Computed values

At the r2SCAN level, Rh3ZnAl2 (P4/mmm, no. 123) shows a NN Rh–Al separation of 2.54 angstrom and a NN Rh–Zn separation of 2.60 angstrom.
According to r2SCAN, Ca2Rh3Ga5 (Ibam, no. 72) has a hyperbolic bandwidth of 0.00 eV and an absorptive part ε_2 of the interband dielectric function averaged from 800 to 2500 nm of 35.
At the r²SCAN+rVV10 level, Na2CdSnS4 (I-4, no. 82) shows a bulk modulus K of 27 GPa.
According to r2SCAN, Pt9CuAl2 (P4/mmm) has an abs. cross section per particle volume (small sphere in water, 400–700 nm) of 13 μm²/μm³ and an abs. cross section per particle volume (small sphere in water, 700–1350 nm) of 4.6 μm²/μm³.
According to r2SCAN, GdCo4B (P6/mmm, no. 191) has a net magnetization of 0.40 T and a spin polarisation at the Fermi level of 32 %. Experiment gives GdCo4B (P6/mmm) a saturation moment per atom of 0.567 μB.
At the r2SCAN level, MgAuF6 (R-3, no. 148) shows a ⟨q_Bader⟩(Mg) of 1.80 e, a ⟨q_Bader⟩(Au) of 1.96 e and a ⟨q_Bader⟩(F) of -0.63 e.
At the r2SCAN level, K2ThMo3O12 (C2/c, no. 15) shows a Pugh's ratio B/G of 1.74, a compressional wave velocity of 3.83 km/s, a transverse sound velocity of 2.18 km/s, a mean sound speed of 2.42 km/s, a Debye temperature of 290 K and an amorphous limit of the lattice thermal conductivity of 0.73 W/mK.
At the r2SCAN level, Cs2RbNpF8 (I-4m2, no. 119) shows a NN Np–F separation of 2.19 angstrom, a NN Rb–F separation of 2.91 angstrom and a NN Cs–F separation of 2.95 angstrom.
At the r2SCAN level, Sc3Al5O12 (Ia-3d, no. 230) shows a magnitude of C_Q(O) of 0.684 MHz and a highest NQR transition frequency for O of 0.195 MHz.
At the r2SCAN level, LaPd4In2Al (R-3m, no. 166) shows a ⟨q_Bader⟩(La) of 1.60 e, a ⟨q_Bader⟩(Pd) of -1.03 e, a ⟨q_Bader⟩(In) of 0.44 e and a ⟨q_Bader⟩(Al) of 1.66 e.
According to r2SCAN, Ce4N2Te2S (C2/m, no. 12) has a net spin moment with SOC of 3.85 μB per formula unit.
At the r²SCAN+U level, RbCeSn2Cl8 (C2/m) shows a magnetic moment at the Ce site of 0.99 Bohr magnetons.